DFT results

We ran r2SCAN on ScYO3 (space group No. 74) and found that its mean atoms-in-molecules (AIM) basin volume for Y is 13.2 Å³, its mean atoms-in-molecules (AIM) basin volume for Sc is 8.1 Å³ and its mean atoms-in-molecules (AIM) basin volume for O is 13.8 Å³.

We ran r2SCAN on CuZrSc2 (space group No. 123) and found that its partial DOS of Sc 3d states at EF per eV and Sc atom is 0.82, its partial DOS of Zr 4d states at EF per eV and Zr atom is 1.22 and its partial DOS of Cu 3d states at EF per eV and Cu atom is 0.072.

We ran r2SCAN on Ga2ZnPt5 (space group No. 65) and found that its volume per atom is 14.7 A^3/atom.

We ran r2SCAN shifted to the HSE06 gap on PtYLiGe (space group No. 216) and found that its long-wavelength limit of the optical refractive index n∞ is 4.25, its electronic dielectric constant is 18.1, its refractive index at a wavelength of 589 nm is 4.99, its energy at which direct absorption first reaches 1 per micrometre is 1.31 eV, its calculated absorption onset energy minus bandgap is 0.22 eV and its energy at which direct absorption first reaches 10 per micrometre is 1.37 eV.

When IrRhMgSc (space group No. 216) is calculated with r2SCAN, the E_f is -0.81 eV per atom.

We ran r2SCAN on Al4Ac3Si6 (space group No. 164) and found that its mean atoms-in-molecules (AIM) basin volume for Ac is 26.5 Å³, its mean atoms-in-molecules (AIM) basin volume for Al is 9.2 Å³ and its mean atoms-in-molecules (AIM) basin volume for Si is 30.8 Å³.

We ran r2SCAN on Hf4AlN2 (space group Cmcm) and found that its ρλ figure of merit along the worst transport axis is 36.3 ×10⁻¹⁶ Ω m².

We ran r2SCAN+rVV10 on MoV2NbTe8 (space group No. 25) and found that its plasma frequency ωp is 1.00 eV, its √⟨v_F²⟩ is 1.84 ×10⁵ m/s, its ρλ is 102 ×10⁻¹⁶ Ω m², its minimum plasma energy ħω_p is 0.79 eV, its maximum plasma frequency is 1.29 eV and its figure of merit ρλ along the optimal transport axis is 61.5 ×10⁻¹⁶ Ω m².